Calculated properties

## TaS2 [Fmm2, No. 42], constrained to the TaSe2 lattice
HSE06+D3(BJ) results
computed bandgap energy: 0.0 eV

## Cd3BeS2Se2 [R3m, No. 160]
DFT (PBEsol) results
orientationally averaged effective hole mass (harmonic average): 0.274 m_0

## Co2Ga2Sn [P-3m1]
r2SCAN meta-GGA results
lowest ω_opt(Γ) (< 0 if imaginary): 117.0 1/cm

## Ti5TaRu6 [Cmmm]
r2SCAN meta-GGA results
cell volume per atom: 15 Å³/atom

## ordered Ga0.4Al0.6P [Cm, No. 8], uniaxial strain ε = -0.75% along [100]
GFN1-xTB (tight binding) results
cell volume per atom: 22 Å³/atom

## AlGa3Se2S2 [P3m1, No. 156], under uniaxial strain of +2.4% in the [1-100] direction, other dimensions fixed
PBEsol+D3(BJ) results
computed lowest direct bandgap: 1.341 eV

## Al5InP2As4 [P3m1]
DFT (PBEsol) results
cell volume per atom: 23 Å³/atom

## Cu2BaO2 [I4_1/amd, No. 141], biaxially strained by +1% in the (001) plane
CHGNet 0.3.0 (machine-learned potential) results
strain energy: 0.886 meV/atom
average in-plane normal stress (+ tensile, − compressive): 0.791 GPa

## CuLiRbAs [P2_1/m, No. 11], biaxially strained by +2% in the (001) plane
r2SCAN meta-GGA results
computed bandgap energy: 0.7 eV

## Bi2ZnNa4 [R-3m, No. 166]
SOGGA results
cell volume per atom: 33 Å³/atom

## Fe5B2Si [I4/mcm, No. 140], 12 GPa
BEEF-vdW results
DOS near EF (about ±0.4 eV): 0.878 states/eV per atom
spin polarisation near the Fermi level: -41.85 %
largest local spin magnetic moment μ_spin: 1.843 μB

## PbGeO3 [Pmmn, No. 59]
r²SCANh results
computed lowest direct bandgap: 3.860 eV
median of the energy distribution of optical transitions: 8.080 eV